First-principles data

With r2SCAN+rVV10, we obtain for pyrrole adsorbed on α-cristobalite SiO2(101) with 2.4 OSiMe3 and 2.4 OH per nm² (coverage 0.61 per nm², intact) (remark: one of several forms of this termination) an E_def(surface) of 0.04 eV, an adsorbate distortion energy of 0.01 eV, an interaction energy between the distorted adsorbate and distorted surface of -0.68 eV and a ΔE_c,nl on adsorption (nonlocal dispersion term) of -0.30 eV.